## Hf5SiN8 (R-3m)
PET-MAD-S 1.6 (machine-learned potential) results
ΔEf: -1.6 eV/atom

## NiLa2SiO6 (P4/mmm)
DFT (PBE) results
ΔEf: -2.6 eV/atom

## Sr2SeSO6 (Pm)
DFT (PBE) results
remark: doubtful: it includes the strain energy of another functional's geometry
ΔEf: -2.0 eV/atom

## PbAu2PSb (Amm2)
r2SCAN meta-GGA results
remark: doubtful: it includes the strain energy of another functional's geometry
ΔEf: 0.0 eV/atom

## ilmenite-type lithium niobate
r2SCAN meta-GGA results
remark: doubtful: it includes the strain energy of another functional's geometry
ΔEf: -2.8 eV/atom
measured: LiNbO3 (hexagonal, R3c): formation enthalpy = -1365.2 kJ/mol (298 K)

## Ti2ZrHfGe2Si6 (C2)
DFT-LDA results
remark: doubtful: it includes the strain energy of another functional's geometry
ΔEf: -0.6 eV/atom

## RbO (F-43m)
DFT (PBEsol) results
ΔEf: -0.3 eV/atom
measured: Rb2O2 (Immm): formation enthalpy = -472 kJ/mol (298 K)

## MoZrCSi (R3m)
DFT-LDA results
remark: doubtful: it includes the strain energy of another functional's geometry
ΔEf: -0.4 eV/atom

## SnPt2Si (Pmn21)
DFT (PBE) results
remark: doubtful: it includes the strain energy of another functional's geometry
ΔEf: -0.5 eV/atom

## Ta2VTi2C5 (R-3m)
DFT (PBE) results
remark: doubtful: it includes the strain energy of another functional's geometry
ΔEf: -0.7 eV/atom

## C11b CuHf2
PET-MAD-S 1.6 (machine-learned potential) results
ΔEf: -0.1 eV/atom

## NiZrHfP (Pm)
TPSS results
remark: doubtful: it includes the strain energy of another functional's geometry
ΔEf: -1.0 eV/atom

## KAlVO4 (Cm)
PBE+U results
ΔEf: -2.7 eV/atom

## Al5P3As2 (R3m)
PET-OMat-S (machine-learned potential) results
ΔEf: -0.6 eV/atom

## MoZr2N3 (P-3m1)
AM05 results
remark: doubtful: it includes the strain energy of another functional's geometry
ΔEf: -1.3 eV/atom

## InGaO3 (R32)
DFT (PBE) results
ΔEf: -1.6 eV/atom

## ScInCu2O4 (P2/m)
DFT (PBE) results
ΔEf: -1.7 eV/atom

## NiPtGeSi (Pmn21)
r2SCAN meta-GGA results
ΔEf: -0.5 eV/atom

## Sn2Cu3Ag3 (R3m)
revPBE results
remark: doubtful: it includes the strain energy of another functional's geometry
ΔEf: 0.2 eV/atom

## 6H-silicon carbide (P63mc), input structure in space group P63mc
r2SCAN meta-GGA results
remark: doubtful: it includes the strain energy of another functional's geometry
ΔEf: -0.4 eV/atom
measured: formation enthalpy = -65.2 kJ/mol, or -0.338 eV/atom (6H, 298 K)

## SnGe5 (I-4m2)
r2SCAN meta-GGA results
ΔEf: 0.0 eV/atom

## Co5Ca4AsP4 (Cmcm)
DFT (PBE) results
ΔEf: -0.7 eV/atom

## TaAlCaSrO6 (F-43m)
DFT (PBEsol) results
ΔEf: -3.2 eV/atom

## AlInPBr (P4mm)
PET-OMat-S (machine-learned potential) results
remark: doubtful: it includes the strain energy of another functional's geometry
ΔEf: -0.2 eV/atom